Relaxed structures from a DFT study of the aqueous cleavage of the Sc-O bond of ScF2(H2O)-OSc(OH)2(H2O) (a cluster model of Sc2O3) by HF; 3 further explicit waters

They can include metastable forms and fragments. Learned potentials proposed many of the starting structures.

An intermediate (3 F, 13 H, 8 O and 2 Sc atoms, singlet), relaxed in B3LYP-D4 in a continuum of water:
26
pbc="F F F"
O 2.215 2.543 0.753
Sc 0.417 1.191 0.449
O 1.273 -0.158 1.689
O 1.734 0.413 -1.213
O -1.049 -0.083 -0.27
Sc -0.983 -2.097 -0.986
O -2.692 -2.383 0.496
F -2.273 -1.727 -2.406
F 0.64 -1.763 -2.097
F -1.006 -4.052 -1.136
O -0.716 2.256 1.655
O 0.006 2.708 -1.202
O 0.335 -2.392 0.801
H 2.63 2.524 1.63
H 1.142 -0.073 2.644
H 2.673 0.275 -1.015
H 1.397 -0.44 -1.599
H -3.213 -1.6 0.733
H -3.339 -3.087 0.325
H -0.856 3.153 -1.207
H 0.174 2.443 -2.121
H -0.526 3.113 2.06
H -1.902 0.348 -0.432
H 2.123 3.483 0.526
H 0.749 -1.55 1.199
H 1.045 -3.046 0.726

The products' complex (3 F, 13 H, 8 O and 2 Sc atoms, singlet), relaxed in B3LYP-D4 in a continuum of water:
26
pbc="F F F"
O 2.444 -0.855 2.874
Sc -1.128 0.886 -1.703
O -1.166 1.552 0.191
O -1.997 -1.029 -1.097
O 0.599 -0.019 -2.117
Sc 0.866 -1.909 1.637
O -0.258 2.822 -2.416
F -0.032 -2.576 3.231
F -0.449 -2.539 0.295
F 2.146 -3.366 1.473
O -0.23 -0.018 1.997
O -2.625 1.178 -2.947
O 1.834 -0.777 0.01
H 2.998 -1.387 3.469
H -0.593 0.62 1.283
H -1.432 -1.638 -0.543
H -2.891 -1.049 -0.721
H 2.158 -0.087 3.394
H -0.821 3.613 -2.421
H 0.886 -0.423 -2.946
H -1.027 2.485 0.406
H -0.875 -0.02 2.72
H -2.838 2.001 -3.406
H 0.593 3.106 -2.043
H 1.367 -0.491 -0.852
H 2.47 -0.081 0.231

The reactants' complex (3 F, 13 H, 8 O and 2 Sc atoms, singlet), relaxed in B3LYP-D4 in a continuum of water:
26
pbc="F F F"
O -0.29 0.905 3.904
Sc -0.119 0.639 1.984
O 0.424 2.207 0.878
O 2.021 0.052 2.127
O -0.256 -1.023 0.728
Sc 0.676 -1.168 -1.138
O 1.594 -1.084 -3.18
F 2.434 -0.977 -0.245
F 0.619 -3.08 -1.387
F -2.876 0.541 -0.812
O -1.308 -0.927 -2.044
O 0.725 1.038 -1.428
O -2.227 0.837 1.546
H 0.628 1.576 -0.571
H 1.166 2.777 1.125
H 2.317 -0.368 1.276
H 2.271 -0.56 2.837
H 1.617 -0.245 -3.669
H 1.399 -1.773 -3.835
H -1.136 -1.43 0.723
H -2.525 0.733 0.56
H -1.786 -1.729 -2.302
H 0.094 1.413 -2.061
H -2.733 1.567 1.933
H -0.747 0.404 4.593
H -1.979 -0.326 -1.543
